| Compound | Symmetry | Case | Method | Remark | Result | observed |
|---|---|---|---|---|---|---|
| Hg1 S3 Sb1 | - | 2D sheet | HSE06@PBE | - | E_vac − E_CBM 4.63 eV | - |
| (11-20) P1 W1 surface | P-6m2, no. 187 | 9.6-Å-thick slab | PBEsol | - | WF 4.79 eV | - |
| CdHgTe2 | R3m | - | PBE | doubtful: it includes the strain energy of another functional's geometry | ΔHf -0.28 eV/atom | - |
| As4 Ga3 In3 Sb2 | P1, no. 1 | - | PBEsol | - | lattice constant a 4.266 angstrom; unit-cell parameter b 7.383 angstrom; c-axis length 11.26 angstrom | - |
| Nb1 S8 W3 | Pmm2, no. 25 | - | r2SCAN+D3(BJ) | - | electronic DOS in a window of about ±0.4 eV centered on the Fermi energy 0.212 states/eV per atom | - |
| Mn2GaAl | Pmmm | - | PBE | - | ΔHf -0.21 eV/atom | - |
| (100) Cd2 Hg3 Se1 Te4 surface | Imm2, no. 44 | 9.1-Å-thick slab | PBEsol | - | surface energy 0.21 J/m² | - |
| Al1 In2 P2 Sb1 | Imm2, no. 44 | - | PBEsol | - | direction-averaged hole mass mh (harmonic mean) 0.102 mₑ | - |
| Al4 As3 Ga1 Sb2 | R3m, no. 160 | - | MACE-MPA-0 (machine-learned potential) | - | incompressibility 62 GPa | - |
| Pb3 Se1 Sn2 Te4 | I4mm, no. 107 | - | PBE | doubtful: it includes the strain energy of another functional's geometry | ΔHf -0.37 eV/atom | - |
| TaW3Si8 | P4/mmm | Nb substituting for W (site 2 of 2), 1 in 6 | PBEsol | - | electronic DOS in a window of about ±0.4 eV centered on the Fermi energy 0.228 states/eV per atom | - |
| (001) Co4 Cu1 surface | Immm, no. 71 | 6.1-Å-thick slab | r2SCAN | doubtful: it includes the strain energy of another functional's geometry | surface energy 2.64 J/m² | - |
| C1 N5 Nb3 Ta3 | P4mm, no. 99 | Se_N (site 4 of 5), 10% Se doping | PBEsol | - | electronic DOS in a window of about ±0.4 eV centered on the Fermi energy 0.415 states/eV per atom | - |
| (010) As1 Ga1 Ni2 surface | Pmn2_1, no. 31 | 10.9-Å-thick slab | vdW-DF2 | - | WF 4.31 eV | - |
| α-NaS | P-62m | Br substituting for S (site 2 of 2), 5.56% Br | HSE03 | doubtful | net spin magnetic moment per cell 1 μB | - |
| Bi1 Sb1 Se2 Te1 | R3m, no. 160 | neutral Te_Bi, supercell size: 35 atoms, reference: pure elements | LDA | doubtful: it includes the strain energy of another functional's geometry | ΔEf 1.48 eV | - |
| (110) anatase TiO2 surface | I4_1/amd, no. 141 | 6.7-Å-thick slab | HSE06 | - | E_vac − E_CBM 3.91 eV | TiO2 (anatase, I41/amd): electron affinity = 3.9 eV |
| (0001) D019 Ti3Sn surface | P6_3/mmc, no. 194 | 7.0-Å-thick slab | RPBE | - | WF 3.71 eV | - |
| omega-Zr | P6/mmm, no. 191 | - | PBE | - | lattice constant a 5.042 angstrom; c-axis length 3.148 angstrom | a = 5.039, c = 3.136 Å (ω) |
| 3R-MoSSe | R3m | sheet, 2 layers | rVV10 | doubtful | E_vac − E_CBM 3.92 eV | - |
| Ge3 Si1 Sn2 | P3m1, no. 156 | Sb_Ge (next to 1 Si and 3 Sn), 1-in-12 replacement | PBE | - | electronic DOS in a window of about ±0.4 eV centered on the Fermi energy 0.157 states/eV per atom | - |
| Cu1 Ni1 S2 | P3m1, no. 156 | Mn_Ni (site 3 of 3), 1-in-9 replacement | r2SCAN | doubtful: it includes the strain energy of another functional's geometry | substitution energy -0.96 eV | - |
| WC-type NbN | P-6m2 | neutral Nb vacancy, 36-atom cell | PBEsol | - | electronic DOS in a window of about ±0.4 eV centered on the Fermi energy 0.209 states/eV per atom | - |
| Ge3 Si5 | Amm2, no. 38 | neutral V_Ge (next to 1 Ge and 3 Si), Ge-rich limit, 32-atom supercell | PBE | doubtful: it includes the strain energy of another functional's geometry | ΔEf 2.95 eV | - |